PbSi3 in P-4m2, on the lattice of SnSi3 by DFT (PBEsol) => calculated band gap 0.0 eV
BiSb3Se3Te3, two-dimensional structure, +2% uniaxial strain in its plane, at right angles to a shortest lattice vector by r2SCAN meta-GGA (remark: doubtful) => ionization potential 5.6 eV